the rutile polymorph of TiO2 ((001) thin film, in-plane strain 50% of that for lattice matching to IrO2, film space group P42/mnm) was studied in r2SCAN+rVV10 (remark: not checked against measurements), where its share of O in the valence band edge equals 0.98 and its share of Ti in the conduction band edge equals 0.97.

Be-doped rock-salt MgO (2 Be replacing Mg in 16 formula units) ((001) epilayer at +2% biaxial strain, single SQS cell of P1 symmetry) was studied in r2SCAN+rVV10 (remark: not checked against measurements), where its share of O in the valence band edge equals 0.98, its share of O in the conduction band edge equals 0.50, its share of Mg in the conduction band edge equals 0.40 and its share of Be in the conduction band edge equals 0.10.

Within r2SCAN+rVV10, anatase TiO2 with 1 La for Ti and 1 P for Ti in 8 formula units (lowest arrangement found, stress-free, space group P1) (remark: not checked against measurements; the anatase cell is probably only metastable; the anatase cell is partly reconstructed) is found to have a share of O in the valence band edge of 0.95 and a share of Ti in the conduction band edge of 0.96.

Within r2SCAN+rVV10, rutile TiO2 with 2 Ti replaced by Al and 1 oxygen vacancy in a supercell of 8 formula units (lowest arrangement found, (110) film strained 50% of the way to the lattice of IrO2, space group Cm) (remark: not checked against measurements) is found to have a share of O in the valence band edge of 0.98, a share of Ti in the conduction band edge of 0.91 and a share of O in the conduction band edge of 0.09.

rutile TiO2 with 2 Al for Ti and 1 O vacancy in 16 formula units (lowest arrangement found, (001) film at +2% biaxial strain, space group Cm) was studied in r2SCAN+rVV10 (remark: not checked against measurements; the rutile cell can't hold a distortion that may lower it), where its share of O in the valence band edge equals 0.97, its share of Ti in the conduction band edge equals 0.94 and its share of O in the conduction band edge equals 0.06.

a rutile TiO2 supercell (8 formula units) containing 2 oxygen vacancies and 4 Al substituting for Ti (lowest in energy of the arrangements tried, cell shape and volume relaxed, space group P1) was studied in r2SCAN+rVV10 (remark: not checked against measurements; the rutile cell is probably only metastable), where its share of O in the valence band edge equals 0.98, its share of Ti in the conduction band edge equals 0.90 and its share of O in the conduction band edge equals 0.08.

Within r2SCAN+rVV10, rutile TiO2 with 1 Pb for Ti and 1 O vacancy in 8 formula units (lowest arrangement found, stress-free, space group Cm) (remark: not checked against measurements; the rutile cell is partly reconstructed) is found to have a share of O in the valence band edge of 0.69, a share of Pb in the valence band edge of 0.23, a share of Ti in the valence band edge of 0.07, a share of Ti in the conduction band edge of 0.92 and a share of O in the conduction band edge of 0.07.

Within r2SCAN+rVV10, rutile-structured TiO2 with Ti-site Zr substitution (1 in 8 f.u.) (P1 structure, (101) film constrained to the MoO2 lattice) (remark: not checked against measurements; for one orientation of the dopants) is found to have a share of O in the valence band edge of 0.96 and a share of Ti in the conduction band edge of 0.94.

TiO2 (anatase, 16 f.u.) with Y on 1 of the Ti sites and Cl on 1 of the O sites (min-energy config. found, stress = 0, SG Pm) was studied in r2SCAN+rVV10 (remark: not checked against measurements), where its share of O in the valence band edge equals 0.92 and its share of Ti in the conduction band edge equals 0.97.

TiO2 in the rutile structure with Ti partially replaced by Lu and Ta (1 and 1, respectively, in 8 formula units) (space group Cm, lowest-energy configuration sampled, fully relaxed at zero pressure) was studied in r2SCAN+rVV10 (remark: not checked against measurements; 4f levels left out), where its share of O in the valence band edge equals 0.98 and its share of Ti in the conduction band edge equals 0.92.

Within r2SCAN+rVV10, rutile TiO2 with 1 Ti replaced by Mg and 1 oxygen vacancy in a supercell of 8 formula units (space group Cm, lowest-energy configuration sampled, fully relaxed at zero pressure) (remark: not checked against measurements) is found to have a share of O in the valence band edge of 0.97, a share of Ti in the conduction band edge of 0.94 and a share of O in the conduction band edge of 0.06.

Within r2SCAN+rVV10, Hf-substituted perovskite SrTiO3 (1 Hf on Ti sites per 4 formula units) ((001) epitaxial film at a biaxial misfit strain of -1%, P4 phase) (remark: not checked against measurements; functionals give different space groups; for one orientation of the dopants) is found to have a share of O in the valence band edge of 0.97 and a share of Ti in the conduction band edge of 0.96.

Within r2SCAN+rVV10, rutile TiO2 ((111) film clamped to the lattice of SnO2, space group Cc) (remark: not checked against measurements) is found to have a share of O in the valence band edge of 0.96, a share of Ti in the conduction band edge of 0.95 and a share of O in the conduction band edge of 0.05.

Within r2SCAN+rVV10, RP Sr3Ti2O7 ((001)-oriented film under +0.5% biaxial strain, space group I4/mmm) (remark: not checked against measurements) is found to have a share of O in the valence band edge of 0.98 and a share of Ti in the conduction band edge of 0.94.

rutile TiO2 with 2 Ti replaced by Al and 1 oxygen vacancy in a supercell of 8 formula units (lowest arrangement found, (101) film strained 50% of the way to the lattice of SnO2, space group P1) was studied in r2SCAN+rVV10 (remark: not checked against measurements), where its share of O in the valence band edge equals 0.97, its share of Ti in the conduction band edge equals 0.89 and its share of O in the conduction band edge equals 0.09.

the rutile polymorph of TiO2 ((101) thin film, in-plane strain 25% of that for lattice matching to RuO2, film space group P21/c) was studied in r2SCAN+rVV10 (remark: not checked against measurements), where its share of O in the valence band edge equals 0.97 and its share of Ti in the conduction band edge equals 0.96.

Zr-substituted perovskite CaTiO3 (4 Zr on Ti sites per 8 formula units) (one quasirandom arrangement, vanishing stress tensor, sp. gr. P1) was studied in r2SCAN+rVV10 (remark: not checked against measurements), where its share of O in the valence band edge equals 0.95, its share of Ti in the conduction band edge equals 0.83, its share of O in the conduction band edge equals 0.08 and its share of Zr in the conduction band edge equals 0.07.

anatase TiO2 with 2 La for Ti and 1 Mo for Ti in 8 formula units (lowest arrangement found, stress-free, space group P1) was studied in r2SCAN+rVV10 (remark: not checked against measurements; the anatase cell is probably only metastable; the anatase cell is partly reconstructed), where its share of O in the valence band edge equals 0.94, its share of Mo in the conduction band edge equals 0.67, its share of O in the conduction band edge equals 0.18, its share of Ti in the conduction band edge equals 0.08 and its share of La in the conduction band edge equals 0.07.

Within r2SCAN+rVV10, TiO2 (anatase, 8 f.u.) with Sc on 1 of the Ti sites and 1 H in interstitial positions (space group Cm, lowest-energy configuration sampled, fully relaxed at zero pressure) (remark: not checked against measurements) is found to have a share of O in the valence band edge of 0.97 and a share of Ti in the conduction band edge of 0.97.

Within r2SCAN+rVV10, perovskite-type PbTiO3 ((001) film at +2% biaxial strain, space group Amm2) (remark: not checked against measurements) is found to have a share of O in the valence band edge of 0.66, a share of Pb in the valence band edge of 0.33, a share of Ti in the conduction band edge of 0.92 and a share of O in the conduction band edge of 0.08.

RP Sr3Zr2O7 ((001) film at 0% biaxial strain, space group Cmc21) was studied in r2SCAN+rVV10 (remark: not checked against measurements), where its share of O in the valence band edge equals 0.95, its share of Zr in the conduction band edge equals 0.86, its share of Sr in the conduction band edge equals 0.09 and its share of O in the conduction band edge equals 0.05.

a rutile-based superlattice of TiO2 and GeO2 layered parallel to the (100) plane (alternating 3 and 1 cation layers, stress-free, space group P2/m) was studied in r2SCAN+rVV10 (remark: not checked against measurements), where its share of O in the valence band edge equals 0.98, its share of Ti in the conduction band edge equals 0.86, its share of Ge in the conduction band edge equals 0.07 and its share of O in the conduction band edge equals 0.07.

Within r2SCAN+rVV10, TiO2:Ga,Cl (rutile, 2 Ga_Ti + 2 Cl_O in 8 f.u.) (space group Cm, lowest-energy configuration sampled, fully relaxed at zero pressure) (remark: not checked against measurements) is found to have a share of O in the valence band edge of 0.79, a share of Cl in the valence band edge of 0.18, a share of Ti in the conduction band edge of 0.82, a share of O in the conduction band edge of 0.09 and a share of Ga in the conduction band edge of 0.08.

a (110) superlattice composed of the perovskites SrTiO3 and CaHfO3 (1 and 1 cation planes in turn, stress-free, space group Ccc2) was studied in r2SCAN+rVV10 (remark: not checked against measurements), where its share of O in the valence band edge equals 0.94, its share of Ti in the conduction band edge equals 0.75 and its share of Hf in the conduction band edge equals 0.16.

Ca-doped rock-salt MgO (2 Ca replacing Mg in 16 formula units) (one quasi-random cell, stress-free, space group Fmmm) was studied in r2SCAN+rVV10 (remark: not checked against measurements), where its share of O in the valence band edge equals 0.98, its share of O in the conduction band edge equals 0.45, its share of Mg in the conduction band edge equals 0.44 and its share of Ca in the conduction band edge equals 0.11.

rutile TiO2 with 2 Ti replaced by Al and 1 oxygen vacancy in a supercell of 8 formula units (lowest-energy arrangement considered, (101) film with in-plane lattice parameters fixed to those of MoO2, SG P1) was studied in r2SCAN+rVV10 (remark: not checked against measurements), where its share of O in the valence band edge equals 0.96, its share of Ti in the conduction band edge equals 0.89 and its share of O in the conduction band edge equals 0.09.

rutile-structured TiO2 with Ti-site Sn substitution (4 in 8 f.u.) (one special quasirandom structure, stress-free, monoclinic Cm) was studied in r2SCAN+rVV10 (remark: not checked against measurements), where its share of O in the valence band edge equals 0.99, its share of Ti in the conduction band edge equals 0.83, its share of Sn in the conduction band edge equals 0.09 and its share of O in the conduction band edge equals 0.08.

Within r2SCAN+rVV10, perovskite-type BaTiO3 ((001)-oriented film under 0% biaxial strain, space group R3m) (remark: not checked against measurements) is found to have a share of O in the valence band edge of 0.99, a share of Ti in the conduction band edge of 0.89 and a share of O in the conduction band edge of 0.09.

Within r2SCAN+rVV10, perovskite SrTiO3 with 1 La for Sr and 1 Al for Ti in 4 formula units (lowest arrangement found, (001) film at +2% biaxial strain, space group P1) (remark: not checked against measurements; for one orientation of the dopants) is found to have a share of O in the valence band edge of 0.97, a share of Ti in the conduction band edge of 0.92 and a share of O in the conduction band edge of 0.05.

Zr-substituted perovskite BaTiO3 (2 Zr on Ti sites per 8 formula units) (one special quasirandom structure, stress-free, monoclinic Cm) was studied in r2SCAN+rVV10 (remark: not checked against measurements), where its share of O in the valence band edge equals 0.99, its share of Ti in the conduction band edge equals 0.82, its share of Zr in the conduction band edge equals 0.09 and its share of O in the conduction band edge equals 0.07.

Within r2SCAN+rVV10, TiO2 in the rutile structure with Ti partially replaced by In and Sb (4 and 4, respectively, in 8 formula units) (space group P-421m, lowest-energy configuration sampled, fully relaxed at zero pressure) (remark: not checked against measurements) is found to have a share of O in the valence band edge of 1, a share of O in the conduction band edge of 0.36, a share of Sb in the conduction band edge of 0.34 and a share of In in the conduction band edge of 0.30.

Within r2SCAN+rVV10, a (101) superlattice of rutile TiO2 and SiO2 (2 and 1 cation planes in turn, stress-free, space group P21/c) (remark: not checked against measurements) is found to have a share of O in the valence band edge of 0.99, a share of Ti in the conduction band edge of 0.87 and a share of O in the conduction band edge of 0.11.